Computed values

Q: What does r2SCAN+rVV10 give for a bilayer of H-WSTe (S-W-Te from the bottom) with its upper layer shifted 5/6 of the cell's long diagonal from AbA AcA stacking (sites lettered from the bottom, anions in capitals, AbA BaB is at 1/3) (remark: not checked against measurements; rough, as the gap is nearly or fully closed)?
A: The stacking energy relative to AbA BaB is 54.73 meV per unit cell, the interlayer spacing d (between the facing atomic planes) is 3.693 Å and the Δφ (electrostatic potential in vacuum, above minus below) is 2729.4 mV.

Task: estimate the r2SCAN+rVV10 result for a bilayer of H-WSeTe (Se-W-Te from the bottom) on H-WSeTe (Te-W-Se from the bottom) with its upper layer shifted 5/6 of the cell's long diagonal from AbA AcA stacking (sites lettered from the bottom, anions in capitals, AbA BaB is at 1/3) (remark: not checked against measurements).
Answer: stacking energy relative to AbA BaB 53.64 meV per unit cell and interlayer spacing d (between the facing atomic planes) 3.589 Å